pristine Ru(0001), reaction [C6H17N2Si]* + Ru(chd)(CO)3 → [C6H17N2Si]Ru(chd)(CO)2* + CO (Ru(chd)(CO)3 = tricarbonyl(1,3-cyclohexadiene)ruthenium) at a full inhibitor layer of bis(dimethylamino)dimethylsilane (bound by SiMe2(NMe2)2 → SiC6H17N2* + ½ H2; 1.9 per nm²), surface cell area 1.57 nm², p = 10 Pa
functional: transition-state theory on rev-vdW-DF2//r2SCAN+rVV10
remark: not checked against measurements; a spectator ligand has slipped on or left its metal; from a constrained structure, not a true saddle; the true top may be higher; with estimated vibrations
log10 of the rate constant of the reaction from the adsorbed state in s⁻¹ (250 °C): -8.5

a-SiO2 slab with 4.1 surface OH per nm², reaction O-H* + Ru(tmm)(CO)3 → O-Ru(CO)3(tmm·H)* (Ru(tmm)(CO)3 = tricarbonyl(trimethylenemethane)ruthenium) at a full inhibitor layer of butylphosphonic acid (bound by BuPO3H2 + OH* → PC4H10O3* + H2O; 3.4 per nm²), surface cell area 1.45 nm², p = 10 Pa
functional: transition-state theory on ωB97M-V//r2SCAN+rVV10
remark: not checked against measurements; a structure isn't fully relaxed; from a constrained structure, not a true saddle; one patch of a glass that a learned potential made; the slab has a lower form; with estimated vibrations
log10 of the rate constant of the reaction from the adsorbed state in s⁻¹ (250 °C): -19.6

a-HfO2 slab with 6.7 surface OH per nm², reaction O-H* + Ru(tmm)(CO)3 → O-Ru(CO)3(tmm·H)* (Ru(tmm)(CO)3 = tricarbonyl(trimethylenemethane)ruthenium) at a full inhibitor layer of aniline (bound by aniline + OH* → C6H6N* + H2O; 4.2 per nm²), less one molecule per cell,, surface cell area 1.19 nm², p = 10 Pa
functional: transition-state theory on optB88-vdW//r2SCAN+rVV10
remark: not checked against measurements; one patch of a glass that a learned potential made; with estimated vibrations
log10 of the rate constant of the reaction from the adsorbed state in s⁻¹ (250 °C): -16.8

amorphous Si3N4 with 4.3 NH2 and 4.3 NH per nm², reaction RuO4 → RuO4* (in which the surface's Si-N bond parts) at a full inhibitor layer of 2,2,6,6-tetramethyl-3,5-heptanedione (enol) (bound by Hthd + NH2* → C11H19O2* + NH3; 1.7 per nm²), less one molecule per cell,, 1.16 nm² cell, gas at 10 Pa
functional: transition-state theory on rev-vdW-DF2//r2SCAN+rVV10
remark: not checked against measurements; from a constrained structure, not a true saddle; its edge-sharing tetrahedra may be unusually reactive; one patch of a glass that a learned potential made; the reference layer relaxed to a lower form; the slab has a lower form; with estimated vibrations
log10 of the rate constant of the reaction from the adsorbed state in s⁻¹ (250 °C): -29.4